| crystal | case | method | remark | transition-state energy relative to the adsorbed state [eV] | apparent barrier (transition state vs. separated reactants) [eV] |
|---|---|---|---|---|---|
| a-SiO2 (4.1 Si-CH3/nm²) | reaction MoCl5 → MoCl4* + Cl* (opening one of the surface's Si-O bonds), A = 1.45 nm² per cell | optB88-vdW//r2SCAN+rVV10 | r2SCAN+rVV10 missed its lab check on barriers; may include the release of crowding strain; one patch of a glass that a learned potential made; the slab may have a lower form | 1.83 | 1.12 |